Simulation summary

r²SCAN on r²SCAN+rVV10 geometries run on amorphous SiO2 with 4.1 OH per nm², C atom (in C3H7Cl2Si; bonded to 3 H and C) of the adsorbed product of the step O-H* + Si(nPr)Cl3 → O-Si(nPr)Cl2* + HCl, coverage 0.69 per nm² (remark: one small patch, and a learned potential made the glass; the surface is metastable, as it has a lower form; the product may have lower forms) finished: C Bader charge (ground state) = 0.04 e, C Bader charge (core-hole state, incl. hole charge) = -1.08 e, ΔN_Bader of the adsorbate (core-hole state minus ground state, overestimates charge transfer) = 0.04